Calculated properties

| Compound | Space group | Case | Method | Remark | Energy of formation [eV] |
|---|---|---|---|---|---|
| Sn2Si3C4Ge | Cm | neutral Ge on the Si site (site 2 of 3), 30 atoms per supercell, pure elements as reference | PBEsol | doubtful: it includes the strain energy of another functional's geometry | 1.0 |
| Zr2SeTe3 | P3m1 | neutral Te vacancy (site 3 of 3), 24 atoms per supercell, pure elements as reference | LDA | doubtful: it includes the strain energy of another functional's geometry | 1.2 |
| W2B | I4/mcm | neutral W vacancy, W-rich limit, 24-atom supercell | PBEsol | - | 2.9 |
| NaInW2O8 | P2 | neutral O vacancy (site 4 of 4), 24-atom cell, from the pure elements | LDA | - | 5.6 |